Relaxed structures from a DFT study of these cases:
- the etch step (*Ge)3GeH + F2(g) → (*Ge)2GeHF + *GeF (F2 breaking the Ge-Ge back bond) on Ge(111), with one H on each top Ge atom
- the etch step F2(g) → F (on a further Ge) + F (on the site's own Ge), with the surface's Ge-Ge and Ge-Ge (the named bond) parted, and Ge-H formed (the first reaction of F2 near the Ge-Ge back bond of (*Ge)3GeH) on Ge(111), with one H on each top Ge atom

They can include metastable forms, forms that only their symmetry keeps from distorting, and reference structures, such as a clean host or a free molecule. Many lattices were held, and may come from another functional. Learned potentials proposed many of the starting structures, and made any amorphous part.

A slab (2 F, 54 Ge and 18 H atoms), relaxed in r2SCAN+rVV10 with the first 27 atoms held:
74
Lattice="11.9997 0 0 -5.9999 10.3921 0 0 0 27.5" pbc="T T F"
H 0 0 6
H 4 0 6
H 8 0 6
H -2 3.464 6
H 2 3.464 6
H 6 3.464 6
H -4 6.928 6
H 0 6.928 6
H 4 6.928 6
Ge 0 0 7.541
Ge 4 0 7.541
Ge 8 0 7.541
Ge -2 3.464 7.541
Ge 2 3.464 7.541
Ge 6 3.464 7.541
Ge -4 6.928 7.541
Ge 0 6.928 7.541
Ge 4 6.928 7.541
Ge 0 2.309 8.358
Ge 4 2.309 8.358
Ge 8 2.309 8.358
Ge -2 5.773 8.358
Ge 2 5.773 8.358
Ge 6 5.773 8.358
Ge -4 9.237 8.358
Ge 0 9.237 8.358
Ge 4 9.237 8.358
Ge -0.114 2.236 10.802
Ge 8.121 2.232 10.803
Ge 4.003 2.269 10.796
Ge -1.998 5.761 10.798
Ge 1.97 5.77 10.801
Ge 6.034 5.769 10.801
Ge -3.99 9.232 10.789
Ge -0.01 9.231 10.789
Ge 3.999 9.372 10.805
Ge 4.003 4.62 11.546
Ge 2.033 8.106 11.547
Ge 5.97 8.106 11.546
Ge 1.956 1.162 11.572
Ge 6.051 1.16 11.573
Ge -0.009 4.558 11.585
Ge 8.015 4.555 11.586
Ge -1.999 8.066 11.621
Ge 10.006 1.15 12.034
Ge 1.998 1.111 14.006
Ge 6.007 1.108 14.007
Ge 4.004 4.262 13.956
Ge -0.018 4.587 14.024
Ge 8.022 4.585 14.027
Ge 1.88 8.153 13.981
Ge 6.124 8.151 13.981
Ge -1.997 8.055 14.069
H 3.995 5.729 14.752
Ge 4.002 7.397 14.834
Ge -1.997 10.377 14.829
Ge 1.935 3.385 14.854
Ge 6.071 3.381 14.856
Ge 0 6.88 14.852
Ge 8.007 6.88 14.852
Ge -1.997 3.578 15.04
Ge -5.86 10.341 15.038
Ge 1.872 10.343 15.039
Ge 10.005 1.139 15.241
H 4.006 0.025 16.378
H 2.04 3.397 16.396
H 5.965 3.388 16.398
H 0.057 6.899 16.397
H 7.954 6.899 16.398
H -1.994 4.071 16.512
H -5.423 10.073 16.501
H 1.436 10.069 16.501
F 4.009 7.464 16.588
F 10 1.126 17.052

A slab (2 F, 54 Ge and 18 H atoms), relaxed in r2SCAN+rVV10 with the first 27 atoms held:
74
Lattice="11.9997 0 0 -5.9999 10.3921 0 0 0 25" pbc="T T F"
H 0 0 6
H 4 0 6
H 8 0 6
H -2 3.464 6
H 2 3.464 6
H 6 3.464 6
H -4 6.928 6
H 0 6.928 6
H 4 6.928 6
Ge 0 0 7.541
Ge 4 0 7.541
Ge 8 0 7.541
Ge -2 3.464 7.541
Ge 2 3.464 7.541
Ge 6 3.464 7.541
Ge -4 6.928 7.541
Ge 0 6.928 7.541
Ge 4 6.928 7.541
Ge 0 2.309 8.358
Ge 4 2.309 8.358
Ge 8 2.309 8.358
Ge -2 5.773 8.358
Ge 2 5.773 8.358
Ge 6 5.773 8.358
Ge -4 9.237 8.358
Ge 0 9.237 8.358
Ge 4 9.237 8.358
Ge 3.998 2.179 10.729
Ge -0.004 2.335 10.796
Ge 8.006 2.336 10.795
Ge -1.999 5.803 10.798
Ge 2.019 5.772 10.804
Ge 5.978 5.767 10.803
Ge -4.043 9.208 10.817
Ge 0.046 9.211 10.817
Ge 4.001 9.252 10.817
Ge 3.998 4.465 11.427
Ge 1.976 1.14 11.601
Ge 6.027 1.144 11.598
Ge 10.002 1.18 11.624
Ge 0.004 4.649 11.615
Ge 7.999 4.65 11.613
Ge -1.996 8.115 11.621
Ge 2.05 8.072 11.71
Ge 5.955 8.068 11.708
F 4.009 6.209 13.626
Ge 4.005 4.399 13.818
Ge 2.033 1.28 14.035
Ge 5.982 1.279 14.032
Ge 10.005 1.249 14.069
Ge -0.003 4.726 14.06
Ge 8.013 4.724 14.059
Ge -1.994 8.167 14.067
Ge 1.986 8.233 14.182
Ge 6.025 8.235 14.18
Ge 4.008 0.096 14.838
Ge 1.991 3.577 14.849
Ge 6.021 3.575 14.846
Ge 0.057 0.173 14.857
Ge 7.955 0.17 14.857
Ge -1.994 3.56 14.853
Ge -3.985 7.022 14.896
Ge -0.003 7.023 14.897
Ge 4.006 7.721 15.454
F 4.01 6.09 16.173
H 4.012 0.103 16.389
H 0.072 0.223 16.407
H 7.942 0.22 16.406
H -1.992 3.551 16.403
H 2.098 3.566 16.39
H 5.919 3.562 16.387
H -3.925 6.964 16.443
H -0.058 6.965 16.444
H 4.004 8.558 16.764
